Simulation summary

Crystal & Space group & Method & Valence-band spin splitting [meV] & Spin-splitting parameter α of the valence band [eV Å] & Conduction-band spin splitting [meV] & Spin-splitting parameter α of the conduction band [eV Å] \\
\hline
Fr3Cu3As2 & R-3m & r²SCAN with spin–orbit coupling & 0.00 & 0.00 & 0.00 & 0.00 \\
Cs$_2$Ca(TeO$_3$)$_2$ & R$\bar{3}$m, rhombohedral & r²SCAN with spin–orbit coupling & 0.00 & 0.00 & 0.00 & 0.00 \\